At the PBE0-D3(BJ) on r²SCAN+rVV10 geometries level, the reaction Si-O + HCl → Si-Cl + H-O of one molecule with one Si-O bond in H-free amorphous silicon oxycarbide with 9 at.% C (Si$_{42}$C$_{10}$O$_{64}$ model) (scission of a representative 1.66 Å bond, with 3 O and 1 C around the attacked silicon and 2 Si subtending 129° at the leaving oxygen) (remark: not checked against measurements; the glass is a bond-switching model) shows an energy of the molecule beside the bond before it reacts (relative to the free gas and the empty glass) of -0.43 eV.